Simulation summary

NaLiSe (space group F-43m) | GGA-PBE | theoretical band gap Eg 2.53 eV
3C-silicon carbide, uniaxially strained by -1.6% along [110] | GW (G0W0 from PBE) | theoretical smallest valence-to-conduction band gap at the same k-point 5.465 eV; vs lab value: unstrained SiC (cubic, F-43m): smallest direct gap = 6.0 eV (300 K)